{"compound": "otherwise clean GaN(10-10)", "system": "reaction C2H5* → H* + C2H4(g) (β-hydride elimination; the group's β H atom goes to a surface Ga atom that is two bonds from its site) at two bonded surface atoms (Ga-C2H5 and N-H), 1.32 nm² cell", "method": "ωB97M-V//r2SCAN+rVV10", "remark": "not checked against measurements", "activation barrier [eV]": 1.64, "reverse barrier (from the adsorbed products) [eV]": 0.36, "overall barrier (largest rise from any state to a later one, desorption included) [eV]": 2.25}
{"compound": "bare Mo(110) surface", "system": "N atom (bonded to 2 H and N, and to Mo of the surface; one of 2 alike) of intact adsorbed N2H4, adsorbed at a surface density of 0.89 × 10¹⁴ per cm²", "method": "r2SCAN ΔSCF on r2SCAN+rVV10 geometries", "remark": "not checked against measurements", "core-level N 1s binding-energy shift (relative to N bonded to 2 H and N in gaseous N2H4, after adding the adsorbate-free surface's work function) [eV]": -0.15, "initial-state part of the N 1s shift (relative to N bonded to 2 H and N in gaseous N2H4, after adding the adsorbate-free surface's work function) [eV]": 3.52, "final-state (screening) part of the N 1s shift (relative to N bonded to 2 H and N in gaseous N2H4, after adding the adsorbate-free surface's work function) [eV]": -3.67}
{"compound": "a-InGaZnO4 obtained at a quenching rate of 270 K ps⁻¹", "system": "O atom (neighbours Ga at 1.82 Å (which has 4 O), Zn at 1.92 Å (4 O), In at 2.06 Å (6 O); 2.37 Å from the defect) at interstitial H (charge 0; as H on metal; nearest metals Zn at 1.7 Å, Ga at 2.4 Å, Zn at 2.5 Å, Ga at 2.8 Å and In at 3.0 Å)", "method": "r2SCAN", "remark": "a learned potential made the glass; the structure isn't a minimum in HSE06; this form is never the stable one in HSE06", "net s spin on the atom (in its PAW sphere) [electrons]": 0.004, "net p spin on the atom (in its PAW sphere) [electrons]": 0.136}
{"compound": "amorphous phase of In-Ga-Zn-O with 2:1:1 cation stoichiometry", "system": "Ga atom (bonded to 4 O; 2.75 Å from the defect) at an O vacancy (charge +2; the missing O was bonded to 1 In and 2 Ga; nearest metals In at 2.1 Å, Ga at 2.6 Å, Ga at 2.7 Å, Zn at 3.2 Å and In at 3.3 Å)", "method": "r2SCAN", "remark": "such values missed their lab check; a learned potential made the glass", "quadrupole coupling C_Q of ⁷¹Ga [MHz]": -23.6, "field-gradient asymmetry η": 0.36}
{"compound": "MoO2I2···CH3 pre-reaction complex for gas-phase abstraction leading to MoO2I + CH3I", "system": "spin doublet", "method": "PW6B95-D3(BJ)//ωB97X-D3(BJ)", "remark": "not checked against measurements", "enthalpy at 298 K relative to the separated reactants [kJ/mol]": -2.3}
{"compound": "gas-phase reaction HfHCl3 → HfCl3 + H", "method": "CCSD(T)//PBE0-D3(BJ)", "remark": "not checked against measurements", "bond dissociation enthalpy at 298 K [kJ/mol]": 318.7}
{"compound": "Si0.5Ge0.5(100)-(2×1), with one H on each dimer atom", "system": "reaction Ge-H* + SiMe3(NMe2) → Ge-SiMe3* + HNMe2 (SiMe3(NMe2) = (dimethylamino)trimethylsilane), 1.22 nm² cell, gas at 10 Pa", "method": "transition-state theory on HSE06-D3(BJ)//r2SCAN+rVV10", "remark": "r2SCAN+rVV10 missed its lab check on sticking probabilities; one random arrangement of the alloy", "log10 of the net rate per site in s⁻¹, ignoring competing reactions (150 °C)": -7.5, "log10 of the net rate per site in s⁻¹, ignoring competing reactions (250 °C)": -6.4, "log10 of the net rate per site in s⁻¹, ignoring competing reactions (350 °C)": -5.7, "log10 of the net rate per site in s⁻¹, ignoring competing reactions (450 °C)": -5.1}
{"compound": "corundum (aluminum oxide)", "system": "substitutional Ga on the Al site, neutral charge state", "method": "r2SCAN", "displacement of Ga from the lattice site [Å]": 0.06}
{"compound": "fluorinated anatase TiO2(101), with 5.2 terminal F and 5.2 bridging F per nm²", "system": "surface O atom (bonded to 3 Ti; 2.5 Å below the surface's top heavy atom; one of 6 alike)", "method": "r2SCAN+rVV10", "shortest bond length O-Ti [Å]": 1.93, "longest bond length O-Ti [Å]": 1.97}
{"compound": "gaseous PbI3", "system": "name: lead triiodide", "method": "r2SCAN-D4//ωB97X-D3(BJ)", "remark": "not checked against measurements", "vertical ionization energy [eV]": 8.40, "adiabatic ionization energy (the cation is rearranged) [eV]": 7.97, "adiabatic electron affinity [eV]": 4.14}
{"compound": "Si", "space_group": "Fd-3m", "system": "ordered alloy with Se on 1 of 16 Si sites, neutral Si15Se cell of symmetry F-43m, in tension along [111], other stresses relaxed", "method": "r2SCAN", "remark": "the structure may change to another form before the highest stress; on a coarse k-mesh that may miss the band edges", "band gap (from the highest filled to the lowest empty level, so zero if the guest adds carriers, at r2SCAN's highest stress) [eV]": 0.00}
{"compound": "defect complex of Sn_Ga and H near the interface of amorphous HfO2 on amorphous InGa3Zn2O8", "system": "a-InGa3Zn2O8 side of interface 1, d = 6.3 Å", "method": "r2SCAN", "remark": "one site in one model; this method missed its lab check", "O-H bond length (charge state +2) [Å]": 0.987, "harmonic O-H stretch wavenumber (charge state +2) [cm-1]": 3307, "anharmonic O-H stretch wavenumber (charge state +2) [cm-1]": 3006, "harmonic O-D stretch wavenumber (charge state +2) [cm-1]": 2407, "anharmonic O-D stretch wavenumber (charge state +2) [cm-1]": 2250}
{"compound": "amorphous In-Ga-Zn oxide (In:Ga:Zn = 1:2:1)", "system": "O atom (neighbours Ga at 1.85 Å (which has 4 O), Zn at 1.91 Å (4 O), In at 2.15 Å (6 O)), defect-free, quenched sample 1, 1 eV broadening, energy scale calibrated to ZnO's measured peak", "method": "r2SCAN with half a core hole", "remark": "not checked against measurements; a learned potential made the glass", "peak cross-section of the O K-edge absorption (1st of 3 peaks) [Mb]": 1.11, "peak cross-section of the O K-edge absorption (2nd of 3 peaks) [Mb]": 1.19, "peak cross-section of the O K-edge absorption (3rd of 3 peaks) [Mb]": 0.47}
{"compound": "the reaction CH3NC(CH3)N* → CH3CNCH3* + N* on Ru/Si-terminated CsCl-type RuSi(110)", "method": "r2SCAN+rVV10//rev-vdW-DF2", "remark": "not checked against measurements", "reaction energy (each species adsorbed separately) [eV]": 0.32}
{"compound": "4H-SiC (P63mc) with N on 2.78% of the C sites (1.3×10²¹ cm⁻³)", "system": "periodic array of neutral dopants, site beside 4 Si (hexagonal), at the undoped r2SCAN lattice, site symmetry 3m, no spin-orbit coupling", "method": "HSE06 on r2SCAN geometries", "remark": "this method missed its lab check; another form is close in energy, and other methods may prefer it", "optical effective mass along c (undoped host with as many electrons in rigid bands) [m_e]": 0.695, "optical effective mass perpendicular to c (undoped host with as many electrons in rigid bands) [m_e]": 0.365}
{"compound": "an O vacancy with added S near the interface of amorphous HfO2 on amorphous InGaZnO4", "system": "0.8 Å into the amorphous InGaZnO4 from interface 1", "method": "HSE06", "remark": "one site in one model; the glass itself may hold the carrier; includes a wider rearrangement of the stack; this method missed its lab check", "transition level above valence band of amorphous InGaZnO4 (+2/0) [eV]": 2.60}
{"compound": "monoclinic (P21/c) ZrO2 with Al on 6.25% of the cation sites and compensating vacancies on 1.56% of the O sites", "system": "clamped to the polar phase's (001) plane at 0% biaxial strain, in its own lowest orientation, one quasi-random Zr30Al2O63 cell", "method": "r2SCAN", "remark": "not checked against measurements", "mean static permittivity (at fixed strain)": 19.5, "static permittivity normal to the film (at fixed strain, with its long axis along the film's normal and its twofold axis in the film's plane)": 16.6, "mean optical permittivity": 4.75, "lowest principal static permittivity (at fixed strain)": 16.3, "middle principal static permittivity (at fixed strain)": 20.6, "highest principal static permittivity (at fixed strain)": 21.7}
{"compound": "(101) surface of α-cristobalite SiO2 with 4.9 Q³ silanols/nm²", "system": "band of the symmetric N-C stretch of CH3 bonded to N (mixed with the rock of CH3 bonded to N; one mode per cell) at the reacting site after the step O-Hf(C5H5)(NMe2)2* → O-HfH(C5H5)(NMe2)* + MeN=CH2 (earlier: HfCp(NMe2)3 binds at O-H and loses NMe2 as HNMe2), lateral cell size 1.6 nm²", "method": "rev-vdW-DF2", "remark": "such values missed their lab check in r2SCAN+rVV10; the product may have lower forms", "harmonic wavenumber [cm-1]": 937}
{"compound": "gaseous IrHCl⁻", "system": "triplet, anion of: chlorohydridoiridium", "method": "ωB97M-V//ωB97X-D3(BJ)", "remark": "the singlet is spin-contaminated, so the true gap is probably about twice this", "electronic energy of the singlet relative to the triplet [eV]": 0.41}
{"compound": "amorphous phase of In-Ga-Zn-O with 1:1:4 cation stoichiometry", "system": "O atom (bonded to 4 Zn; to 3 Zn without the defect; 2.76 Å from the defect) at an O vacancy holding two H (charge +2; as one H on metal and a hydroxyl; the missing O was bonded to 4 Zn; nearest metals Zn at 2.0 Å, Zn at 2.3 Å, Zn at 2.3 Å, Zn at 2.3 Å and Zn at 3.5 Å)", "method": "HSE06 on r2SCAN geometries", "remark": "such values missed their lab check; a learned potential made the glass", "quadrupole coupling C_Q of ¹⁷O [MHz]": 3.37}
{"compound": "surface reaction CH3NCH_ads → CH3_ads + HCN_ads at the Si/Ti-terminated (0001) surface of Ti5Si3", "method": "RPBE//rev-vdW-DF2", "remark": "its magnetic state may differ from rev-vdW-DF2's; the program warned about an electronic state", "activation barrier from the adsorbed reactant [eV]": 1.10}
{"compound": "electron-attachment-induced cleavage of vapor-phase SiHF2 into neutral SiHF and the atomic fluorine anion", "method": "CCSD(T)//ωB97X-D3(BJ)", "remark": "not checked against measurements", "thermochemical threshold energy at 0 K [eV]": 1.84}
{"compound": "3C-SiC (F-43m) with Sb on 1.56% of the C sites (7.6×10²⁰ cm⁻³)", "system": "periodic array of neutral dopants, at the undoped r2SCAN lattice, no spin-orbit coupling", "method": "HSE06 on r2SCAN geometries", "remark": "this method missed its lab check", "optical effective mass (undoped host with as many electrons in rigid bands) [m_e]": 0.335, "unscreened plasma energy (undoped host with as many electrons in rigid bands) [eV]": 1.76}
{"compound": "amorphous HfO2 with 6.7 OH/nm²", "system": "thiophene adsorbed, lateral cell area: 1.19 nm²", "method": "transition-state theory on ωB97M-V//r2SCAN+rVV10", "remark": "not checked against measurements; one patch of a glass that a learned potential made", "Arrhenius activation energy of molecular desorption (250 °C) [eV]": 0.75, "log10 of the rate constant of molecular desorption in s⁻¹ (150 °C)": 6.9, "log10 of the rate constant of molecular desorption in s⁻¹ (250 °C)": 8.6, "log10 of the rate constant of molecular desorption in s⁻¹ (350 °C)": 9.8, "log10 of the rate constant of molecular desorption in s⁻¹ (450 °C)": 10.6}